Calculations on BaAgGa2 in R-3m with r²SCAN yield a calculated band gap of 0.0 eV.